Crystal	Symmetry	Theory	Remark	Result
CuSn2 intermetallic	Fm-3m, cubic	HSE12s	doubtful	density of states within about 0.2 eV of the Fermi level 0.452 states/eV per atom; mean Fermi velocity 12.01 10⁵ m/s
Sc2Rh4ZnIn intermetallic	R-3m, rhombohedral	DFT (LDA)	-	density of states within about 0.2 eV of the Fermi level 0.346 states/eV per atom